DFT results

Compound	Space group	System	Method	Result
InSe3	P1	-	r2SCAN+rVV10	gap slope with pressure 48.0 meV/GPa; computed gap slope with log volume -1.00 eV; computed least direct gap slope with log volume -1.07 eV; hydrostatic bulk modulus 20.8 GPa
KTl2Np3S8	R3m	-	r2SCAN+rVV10	site moments (Np) 2.84 μB
Ti3MoIr2	Cmmm	193Ir Mössbauer spectrum	DFT-r2SCAN	isomer shift against Ir metal (Ir) 1.34 mm/s
NaTlBeI4	P2_1/m	-	r2SCAN+rVV10	volume 35.0 Å³/atom
Ag3NpI2Cl6	C2/m	-	DFT-HSE06	computed band gap 0.00 eV
C22H24Eu2O16	P-1	-	r2SCAN+rVV10 shifted to the HSE06 gap	refractive index at long wavelengths 1.68; electronic permittivity 2.83; refractive index at 589 nm 1.74; birefringence at long wavelengths 0.212; birefringence at 589 nm 0.263; onset of direct absorption at 1 per μm 2.54 eV
LaCrO4Br	C2/m	-	DFT-r2SCAN	nearest neighbours (Cr–O) 1.62 Å; nearest neighbours (La–O) 2.47 Å; nearest neighbours (La–Br) 3.00 Å
La6Ru2Zn	C2/m	-	DFT-r2SCAN	electrons per atom (filled shells, Zn 3d) 10; band centre from the Fermi level (filled shells, Zn 3d) -7.14 eV
Na2CaUF8	I-4m2	-	r2SCAN+U	volume 13.6 Å³/atom
ThUO4	R-3m	-	r2SCAN+U	electron density of states mass 11 m_e; effective density of conduction states at 300 K 9.6e+20 per cm³; distance to the next conduction band of its spin 0.44 eV; distance to the conduction bottom of the other spin 0.78 eV; hole mass 5.7 m_e; hole density of states mass 8.3 m_e
LaAs2	P21/c	-	r2SCAN with spin–orbit coupling	valence spin splitting 0.00 meV; valence spin splitting coefficient α 0.00 eV Å; conduction spin splitting 0.00 meV; conduction spin splitting coefficient α 0.00 eV Å
NH4HPO3F	P-1	-	r2SCAN+rVV10	hole mass (at 3° from [01−1]) 6.0 m_e; hole mass (at 8° from [111]) 49 m_e
MnFe2Sb2(PO4)6	R-3	-	DFT-HSE06	computed least direct gap 4.05 eV; computed band gap with spin-orbit coupling 3.97 eV
MgAu5Sb	P4/mmm	121Sb Mössbauer spectrum	DFT-r2SCAN	isomer shift against InSb (Sb) -2.32 mm/s; quadrupole coupling (Sb) -3.67 mm/s; field gradient Vzz (Sb) 8.37 ×10²¹ V/m²; field gradient's asymmetry (Sb) 0.00
HfTiPd4Zn2	P4/mmm	-	DFT-r2SCAN	mean interband ε2 from 800 to 2500 nm 34
Cs2U3PuO12	R-3m	-	DFT-r2SCAN	volume 19.6 Å³/atom